Simulation summary

We ran LDA on PdAuIn8 [C222] (remark: doubtful: it includes the strain energy of another functional's geometry) and found that its energy relative to the composition-weighted average of AuIn4 and PdIn4 in their Ccce forms is -0.794 meV/atom.